YSc3Ga3N7 in R3m, on the lattice of YSc3In3N7
functional: DFT (PBEsol)
electron band mass: 0.34 m_e

α-quartz SiO2 in P3221, -1% biaxial strain in the (0001) plane
functional: DFT (PBE)
remark: doubtful: the differences between the cells may be largely numerical noise or rounding
electron band mass: 0.53 m_e
measured: SiO2 (amorphous): electron mass 0.5 m_e (film, tunnelling effective mass, thermally grown thin oxide, Fowler-Nordheim tunnelling)

MoS8W3 in Pmm2, No. 25, +1.6% equibiaxial strain in (010), other strain components zero
functional: rev-vdW-DF2
remark: doubtful
electron band mass: 0.55 m_e

BaO5Ti2 in C2/m, No. 12, -1.5% (001) biaxial strain
functional: r2SCAN meta-GGA
electron band mass: 0.86 m_e

O4TaY in P-4m2, No. 115
functional: revPBE
remark: doubtful
electron band mass: 0.69 m_e

Ge6SeSnTe6 in Cm, No. 8, uniaxial ε_[100] = +4.5%, ε_⊥ = 0
functional: DFT (PBEsol)
electron band mass: 0.22 m_e

Ge2MgO7Sr2 melilite, +0.5% strain applied along the [001] axis
functional: DFT (PBE)
electron band mass: 0.40 m_e

Br4HgZn, 2D slab, in-plane strain: +3.6%, biaxial
functional: DFT (PBEsol)
remark: doubtful
electron band mass: 0.38 m_e